[HSE] stannite Cu2HgSiTe4 (I-42m), -2% uniaxial strain along [100]: calculated energy gap = 0.86 eV
[rVV10] C5H10CdN4O4S2 (P2_12_12_1, No. 19), at 4 GPa: lowest optical-branch frequency at the BZ center (negative for an imaginary mode) = 39.93 cm⁻¹
[DFT-LDA] ReRu3 (P6_3/mmc, No. 194) (remark: doubtful: it includes the strain energy of another functional's geometry): E_f = -0.09 eV/atom
[PET-OMat-S (machine-learned potential)] MnFeHfGa2 (I-4m2, No. 119) (remark: without LO-TO splitting): highest phonon wavenumber at q = 0 (without LO–TO splitting) = 280 cm⁻¹
[r²SCAN] Co4Ag3Al (Cm), spins ferromagnetic: E_f = 0.08 eV/atom
[vdW-DF3-opt1] CsCN (Pmmn) (remark: doubtful): harmonic mean of the directional hole effective masses = 1.912 m_e
[r²SCAN] Nb4W2RhCu (R-3m, No. 166): V/N = 16.3 Å3/atom
[optPBE-vdW] Pu2O2S (P-3m1, No. 164), +0.8% uniaxial strain along [0001]: maximum spin magnetic moment on a single atom = 4.968 μB, elastic strain energy = 0.408 meV per atom, uniaxial stress (tension positive) = 1.014 GPa
[MACE-MPA-0 (machine-learned potential)] PdCo2Sn4 (C2/m, No. 12), +0.8% biaxial strain in the (100) plane: elastic strain energy = 1.328 meV per atom, average in-plane stress (σxx + σyy)/2 (tensile > 0) = 1.396 GPa
[DFT-LDA] Sr2Sc2O5 (P4/mmm, No. 123): calculated energy gap = 1.96 eV
[OFR2] LuFeC2 (P4/nmm, No. 129): net magnetization = 0.22 Bohr magnetons per atom
[evGW0@r²SCAN] Cd2Zn4S5Te (P3, No. 143): calculated energy gap = 2.96 eV
[r²SCAN] ordered In0.5Al0.5P0.5Sb0.5 (Pmc2_1, No. 26): harmonic mean of the directional hole effective masses = 0.285 m_e, arithmetic mean of the Voigt and Reuss shear moduli = 33.02 GPa, polycrystalline Young's modulus (Hill) = 84.06 GPa, Poisson's ratio (Voigt–Reuss–Hill average) = 0.273, empirically estimated Vickers hardness = 4.986 GPa
[GGA-PBEsol] Fe3AlGe2 (P6/mmm, No. 191): density = 6.772 g/cm³, average nearest-neighbor distance = 2.436 Å, cell parameter a = 4.951 Å, unit-cell parameter c = 3.925 Å, avg. NN distance at the Al site (6 neighbors) = 2.475 Å
[HSE] Cd5SnS5Se (P3m1, No. 156), on the lattice of Pb5SnS5Se: calculated energy gap = 0.91 eV
[PET-OMAD-S (machine-learned potential)] BaSn2Te3 (P-3m1, No. 164), P-3m1 order with 17% unlike pairs: energy measured from that of the P-3m1 ordering with an unlike-pair fraction of 33% = -15.48 meV per atom
[GGA-PBEsol] SnMn3STe3 (P3m1, No. 156): density = 4.778 g/cm³, average nearest-neighbor distance = 2.630 Å, cell parameter a = 4.588 Å, unit-cell parameter c = 13.31 Å, avg. NN distance at the Mn site (4 neighbors) = 2.709 Å
[GGA-PBEsol] MoCr2InB4 (Pmmm, No. 47) (remark: without LO-TO splitting): highest phonon wavenumber at q = 0 (without LO–TO splitting) = 877 cm⁻¹
[GGA-PBEsol] SrMnAlIn2 (P4/mmm, No. 123) (remark: not the ground state; doubtful): E_f = -0.11 eV/atom
[GW (G0W0@HSE06)] ordered Ba0.5Sr0.5Al2Se2Te2 (C222, No. 21): calculated energy gap = 3.54 eV
[HSE06+SOC] Rb2ZrBr6 (Fm-3m, No. 225): calculated minimum direct energy gap = 3.718 eV
[r²SCAN] Y3CoGaS7 (P6_3, No. 173), spins alternating (0001) planes: maximum spin magnetic moment on a single atom = 1.882 μB, relative energy (reference: run with ferromagnetic initial moments) = 87.38 meV per Co atom
[GGA-PBEsol] La3LuSc2O9 (P3m1), -3% biaxial strain in the (0001) plane: calculated minimum direct energy gap = 2.784 eV
[HSE] HfV2Te4 (C2/m, No. 12) (remark: not the ground state): maximum spin magnetic moment on a single atom = 2.516 μB
[RS-DDH] Kr (P6_3/mmc, No. 194): calculated energy gap = 11.89 eV; vs experiment: Kr (solid, Fm-3m): band gap 11.7 eV
[HSE] TiMn2Te6 (P-3m1, No. 164) (remark: doubtful: it includes the strain energy of another functional's geometry): E_f = -0.46 eV/atom
[HSE] ordered Hf0.25Zr0.25Ti0.5O2 (Cm, No. 8), -2.4% biaxial strain in the (001) plane: calculated minimum direct energy gap = 4.613 eV
[DFT-LDA] LiZrPtIn (P4/nmm, No. 129): N(E) within ~0.2 eV of EF = 0.188 states/eV per atom
[HSE] NbV7B8 (C2, No. 5), +3% biaxial strain in the (001) plane, other dimensions held: N(E) within ~0.4 eV of EF = 0.290 states/eV per atom
[HSE] La4MgIn3 (R-3m): calculated energy gap = 0.00 eV
[HSE] Mg3Sn2S3Te2 (R3m, No. 160): calculated energy gap = 0.73 eV
[r²SCAN] Mn3CdO4 (Pmmm) (remark: not the ground state): N(E) within ~0.2 eV of EF = 0.135 states/eV per atom, electron spin polarization in an energy window around EF = 99.99 %, maximum spin magnetic moment on a single atom = 4.559 μB